{"compound": "YScS3", "space_group": "Pnma, no. 62", "system": "(001)-oriented surface, 2 S termination above S, from the bulk band edges", "method": "r2SCAN meta-GGA", "ionisation energy [eV]": 6.26}
{"compound": "SrAs", "space_group": "P-62m, no. 189", "system": "(10-11)-oriented surface, half a layer of Sr termination above As, from the bulk band edges", "method": "HSE06 hybrid DFT", "ionisation energy [eV]": 2.93}
{"compound": "chalcopyrite silver aluminum selenide", "system": "interstitial Se (Se_i), under the most favorable growth conditions for the defect", "method": "r²SCAN with HSE06 band edges", "remark": "further charges may be stable", "formation energy (E_F = E_g/2) [eV]": 1.76}
{"compound": "WOF4", "space_group": "I4", "system": "N on O's site", "method": "r²SCAN+rVV10 with HSE06 band edges", "remark": "further charges may be stable", "emission FWHM at room temperature for electron capture in charge state 0 [eV]": 0.69}